First-principles data

The neutral Br vacancy (V_Br) in rhombohedral Cu2TeBr6 (R-3) (cell size N_atoms = 36) was studied in DFT-LDA, where its theoretical energy of the lowest unoccupied state relative to the highest occupied state equals 0.306 eV.
Na substituting for Ag (site 1 of 3) in Ag2SnSe3 (Fdd2) (1 in 8) was studied in HSE06 hybrid DFT, where its theoretical energy of the lowest unoccupied state relative to the highest occupied state equals 0.511 eV.
Sn replacing Bi (Sn_Bi) in cubic Ga4As3Bi (P-43m) (site fraction 1/4) was studied in rVV10, where its theoretical energy of the lowest unoccupied state relative to the highest occupied state equals 0.000 eV.
Within DFT-LDA, Sr replacing In (Sr_In) in beta-indium monoselenide (site fraction 1/16) is found to have a theoretical energy of the lowest unoccupied state relative to the highest occupied state of 0.000 eV.
The neutral As vacancy (V_As) (next to 1 Ga and 3 In) in monoclinic In6GaP4As3 (Cm) (cell size N_atoms = 42) was studied in DFT (PBEsol) (remark: doubtful: the moment doesn't fit the electron count, so bands are partly filled on this k-mesh), where its theoretical energy of the lowest unoccupied state relative to the highest occupied state equals 0.000 eV.
Within DFT-LDA, In4Ga3Sb7 (Imm2) is found to have a theoretical energy of the lowest unoccupied state relative to the highest occupied state of 0.000 eV.
A neutral Sr vacancy in Sr2LaTaO6 (P21/c) (40-atom cell) was studied in HSE06 hybrid DFT, where its theoretical energy of the lowest unoccupied state relative to the highest occupied state equals 2.229 eV and its net spin magnetic moment per cell equals 0.000 Bohr magnetons.
Mn replacing Li (Mn_Li) in layered lithium niobite (25% Mn substitution) was studied in HSE06 hybrid DFT, where its theoretical energy of the lowest unoccupied state relative to the highest occupied state equals 0.000 eV, its net spin magnetic moment per cell equals 4 Bohr magnetons and its largest local magnetic moment (spin contribution) equals 3.763 Bohr magnetons.
As substituting for Se in Hg2Zn2SeTe3 (R3m) (1 in 4) was studied in DFT (PBEsol), where its theoretical energy of the lowest unoccupied state relative to the highest occupied state equals 0.000 eV.
Within vdW-DF2, the neutral Co self-interstitial (Co_i) in monoclinic BaCoS2O8 (C2/m) (cell size N_atoms = 36) is found to have a theoretical energy of the lowest unoccupied state relative to the highest occupied state of 0.000 eV.
Within DSH, P substituting for O in Sr2OBr2 (Ibam) (1 in 6) is found to have a theoretical energy of the lowest unoccupied state relative to the highest occupied state of 2.898 eV and a net spin magnetic moment per cell of 1 Bohr magnetons.
Within HSE06 hybrid DFT, Ge replacing As (Ge_As) in rhombohedral LiSnAs (R-3m) (12.5% Ge substitution) is found to have a theoretical energy of the lowest unoccupied state relative to the highest occupied state of 0.000 eV.
Mo replacing Ta (Mo_Ta) in tetragonal KNaLaTaO5 (P4/nmm) (site fraction 1/4) was studied in r²SCAN0, where its theoretical energy of the lowest unoccupied state relative to the highest occupied state equals 3.523 eV, its net spin magnetic moment per cell equals 1 Bohr magnetons and its largest local magnetic moment (spin contribution) equals 0.841 Bohr magnetons.
monoclinic InGa4As2Sb3 (Cm) was studied in DFT (PBEsol), where its theoretical energy of the lowest unoccupied state relative to the highest occupied state equals 0.000 eV.
Within DFT-LDA, the neutral As vacancy (V_As) (site 2 of 2) in trigonal Ga3PAsSb (P3m1) (cell size N_atoms = 36) is found to have a theoretical energy of the lowest unoccupied state relative to the highest occupied state of 0.000 eV.
As replacing Si (As_Si) in C40 tungsten disilicide (5.56% As substitution) was studied in r2SCAN meta-GGA, where its theoretical energy of the lowest unoccupied state relative to the highest occupied state equals 0.000 eV.